Q: What does r2SCAN+rVV10 give for a surface Ru atom (bonded to O and 9 Ru, and to 2 C of the adsorbate; 0.9 Å below the adsorbate-free surface's top heavy atom; one of 2 alike) beside the adsorbed product of the step Ru(EtCp)2 → Ru(EtCp)* + EtCp* on (2×2)-O_hcp/Ru(0001) at θ_O = 0.25 (adsorbed at a surface density of 0.99 × 10¹⁴ per cm²) (remark: the product may have lower forms)?
A: The bond distance R(Ru–O) is 2.07 Å, the shortest Ru-Ru bond distance is 2.68 Å, the maximum bond distance r_max(Ru–Ru) is 2.82 Å, the distance from Ru to the nearest C atom of the adsorbate is 2.22 Å and the length of the longest ruthenium–carbon bond to the adsorbed species is 2.23 Å.